[r²SCAN] intermetallic TaV5Sn6 (No. 71): average nearest-neighbor distance around Ta (CN = 10) = 2.802 Å
[r²SCAN] tantalum titanium silicide (TaTi3Si8) (No. 21): average nearest-neighbor distance around Ta (CN = 10) = 2.693 Å
[r²SCAN] tantalum titanium silicide (Ta3TiSi8) (No. 21): average nearest-neighbor distance around Ta (CN = 10) = 2.705 Å